First-principles data

Ag2NiGeSe4 (I-4) (spins ferromagnetic) was studied in HSE, where its magnetic moment equals 0.25 Bohr magnetons per atom. Zr3VTa6Si8 (P1, #1) was studied in MACE-MPA-0 (machine-learned potential), where its minimum optical phonon frequency ω_min at the Γ point (imaginary modes negative) equals 81.56 1/cm.